First-principles data

tetragonal Mg2Y4MnCrB2 [I4/mmm]; SCAN+rVV10 (remark: doubtful: the average over energy may be far from the value at the Fermi level itself, and can even change the other way); average DOS within approximately ±0.4 eV of the Fermi level: 0.529 states/eV per atom
Sn3P4 [R-3m], neutral Sn vacancy (6-fold site), 28-atom cell; r2SCAN; average DOS within approximately ±0.4 eV of the Fermi level: 0.385 states/eV per atom
LaThPt4Si4 [C2/m]; HSE12s; average DOS within approximately ±0.4 eV of the Fermi level: 0.413 states/eV per atom
tetragonal Rb2MoBr5I [I4mm]; r²SCAN+rVV10; average DOS within approximately ±0.4 eV of the Fermi level: 0.395 states/eV per atom; degree of spin polarisation around E_F: 96.27 %; maximum atom-resolved spin moment: 1.690 μ_B
D019 Ti3Sn, substitutional Al impurity at the Sn site, 1 in 6; r²SCAN+SOC; average DOS within approximately ±0.4 eV of the Fermi level: 1.047 states/eV per atom
hexagonal Zr3Ti3GeSi2 [P-62m]; PBEsol; average DOS within approximately ±0.4 eV of the Fermi level: 0.750 states/eV per atom
trigonal palladium silicide [P31m], substitutional Ga impurity at the Pd site (11-fold site), 1 in 18; HSE06; average DOS within approximately ±0.4 eV of the Fermi level: 0.149 states/eV per atom
Nb4GeC2Sb [P-6m2], neutral Sb interstitial, 32-atom cell; r²SCAN+SOC; average DOS within approximately ±0.4 eV of the Fermi level: 0.441 states/eV per atom
MnP-type MoAs [Pnma]; optB88-vdW; average DOS within approximately ±0.4 eV of the Fermi level: 0.704 states/eV per atom
tetragonal In5GaS8 [I-4]; rev-vdW-DF2; average DOS within approximately ±0.4 eV of the Fermi level: 0.244 states/eV per atom
orthorhombic Mg5In6Ga [Immm], substitutional Cd impurity at the Mg site (site 3 of 3), 6.67% Cd; PBEsol; average DOS within approximately ±0.4 eV of the Fermi level: 0.397 states/eV per atom
orthorhombic La4Ni3Sb8 [Fmm2], neutral vacant Ni site (site 1 of 2), 30-atom cell; BEEF-vdW; average DOS within approximately ±0.4 eV of the Fermi level: 0.610 states/eV per atom